First-principles data

formula	symmetry	method	average DOS within approximately ±0.2 eV of the Fermi level [states/eV per atom]	Fermi velocity averaged over the Fermi surface [10⁵ m/s]
HfNi2Ga	Fm-3m	WC	0.702	3.620